{"compound": "atomically adsorbed chlorine on the silicon-terminated (210) face of HfSi (indexed with b < c < a)", "method": "r2SCAN+rVV10//rev-vdW-DF2", "remark": "the same calculation in rev-vdW-DF2 missed its lab check on binding energies", "harmonic free energy of adsorption at 10 Pa (200 °C) [eV]": -3.13, "harmonic free energy of adsorption at 10 Pa (300 °C) [eV]": -2.93, "harmonic free energy of adsorption at 10 Pa (400 °C) [eV]": -2.73}
{"compound": "anatase TiO₂ supercell of 8 formula units with 2 Al and 2 Ta substituting for Ti", "system": "lowest arrangement found, stress-free, space group C222, the ideal anatase cell's axes a ≤ b", "method": "DFT-PBEsol", "remark": "not checked against measurements", "lattice constant a [Å]": 3.763, "lattice constant b [Å]": 3.763, "lattice constant c [Å]": 9.639, "volume per formula unit [Å³]": 34.12}
{"compound": "interstitial O in amorphous In-Ga-Zn oxide (In:Ga:Zn = 4:1:1)", "system": "at a site where it rests at charge 0 as a peroxide ion, with O bonded to In at 2.16 Å, In at 2.18 Å, and O bonded to Zn at 2.07 Å, In at 2.32 Å, In at 2.40 Å", "method": "DFT (r2SCAN)", "remark": "a learned potential made the glass; not checked against measurements, and a related check on crystals missed; the RPA puts such levels lower in energy; one site in one model", "transition level below conduction band (0/-2) [eV]": 0.79}
{"compound": "clean GaN(0001)-2×2 with Ga adatoms", "system": "neutral Mg atom on Ga's site, 1.05 nm² cell", "method": "r2SCAN+rVV10", "remark": "this method missed its lab check; the polar slab has an unscreened field", "segregation energy from the fifth atomic layer to an adatom's place (negative if favourable) [eV]": 0.82, "segregation energy from the fifth atomic layer to the top atomic layer (a site that bears an adatom) (negative if favourable) [eV]": -0.35, "segregation energy from the fifth atomic layer to the top atomic layer (a threefold site) (negative if favourable) [eV]": -0.60, "segregation energy from the fifth atomic layer to the third atomic layer (negative if favourable) [eV]": -0.13}
{"compound": "the reaction H2* → 2 H* on Rh(111) precovered with 3.0 PF3 per nm²", "system": "1.01 nm² cell", "method": "r2SCAN+rVV10//rev-vdW-DF2", "remark": "the same calculation in rev-vdW-DF2 missed its lab check on clean surfaces' barriers; it may split as it lands; the slab's lower magnetic state isn't used", "activation barrier from the adsorbed reactant [eV]": 0.01}
{"compound": "non-crystalline In-Zn oxide of metal composition In:Zn = 1:2", "system": "In atom (bonded to 5 O at 2.09 to 2.31 Å), defect-free, quenched sample 1", "method": "r2SCAN with semicore states", "remark": "such values missed their lab check, which had only other elements; a learned potential made the glass", "quadrupole coupling C_Q of ¹¹⁵In [MHz]": -181}
{"compound": "Al-terminated θ-CuAl2(110) / about 5 Å of melt-quenched TaN / Al-terminated θ-CuAl2(110) junction", "system": "the lowest in energy of 3 small samples, listed from the bottom up, close-packed rows parallel", "method": "PBEsol + Landauer transport", "remark": "the same calculation in r2SCAN missed its lab check on sharp joins of pure metals; a learned potential made the glass; the film has reacted with the leads", "specific resistance [fΩ m²]": 2.89, "mean electron reflection probability [%]": 72.5, "Landauer conductance per area [×10¹⁵ S/m²]": 0.2511}
{"compound": "sapphire (aluminum(III) oxide)", "system": "F dopant on an O site paired with a C dopant on an Al site, in its lowest form at each charge", "method": "DFT (r2SCAN)", "remark": "not checked against measurements", "transition level above valence band (+2/+1) [eV]": 3.47, "pressure coefficient of the transition level's height above the valence band (+2/+1) [meV/GPa]": -20, "pressure coefficient of the transition level's depth below the conduction band (+2/+1) [meV/GPa]": 69}